First-principles data

Compound, Symmetry, Case, Theory, Result
Co₈Ge₄LiZn₃, I4/mmm, -, PET-OMat-S (machine-learned potential), bulk modulus K 149 GPa
Pd4Pt4In, I4/mmm, -, SevenNet-0 (machine-learned potential), Hill-averaged shear modulus G_H 40.03 GPa; Young's modulus (Voigt–Reuss–Hill average) 112.1 GPa; single-crystal elastic constant C11 244.9 GPa; single-crystal elastic constant C12 138.3 GPa; single-crystal elastic constant C13 176.1 GPa; single-crystal elastic constant C33 213.2 GPa
AgLaSeTe, R3̄m, "(112̄0) facet, 11.8 Å thick layer", LDA, ionization potential 4.75 eV
wolframite-type magnesium molybdate, P2/c, "substitutional manganese on the molybdenum site, 1 out of 4", r²SCAN, cell length a 4.661 Å; unit-cell edge length b 5.637 Å; length of lattice vector c 4.846 Å; mean distance between the dopant and its 4 nearest neighbours 1.753 Å; relative change in volume per atom -2.297 %